At the PBEsol level, HgBe3S2Se2 (P3m1) shows a bulk modulus of 75 GPa.